Simulation summary

With r2SCANh, we obtain for B$_2$NiO$_6$Ti (space group R$\bar{3}$) a calculated smallest direct gap of 3.69 eV, a density ρ of 4.20 g/cc and an energy above the convex hull of competing phases of 1 meV per atom.